DFT results

When the band of the symmetric B-H stretch of BH2 bonded to two Ge (one mode per cell) at the reacting site after the step BH3(g) → BH2* + H* (at the two atoms of one dimer (bare Ge and bare Ge)) on clean Si(001)-(2×1) surface (cell area 2.4 nm²) is calculated with DFT (PBEsol) (remark: not checked against measurements; the product may have lower forms), the per-cell infrared absorption intensity for light polarized normal to the surface is 12 km/mol.
We ran DFT (PBEsol) on the band of the Si-O stretch of O bonded to Hf and Si (the lower in wavenumber of 2 such; one mode per cell) at the reacting site after the step O-H* + O-Hf(C5H5)(NMe2)2* → (O)2Hf(C5H5)(NMe2)* + HNMe2 (earlier: HfCp(NMe2)3 binds at O-H and loses NMe2 as HNMe2) on amorphous SiO<sub>2</sub> with 4.1 OH/nm² (cell area 1.5 nm²) (remark: not checked against measurements; one small patch, and a learned potential made the glass; the product may have lower forms; rough, from few k-points) and found that its total in-plane IR intensity per cell (both components added) is 350 km/mol.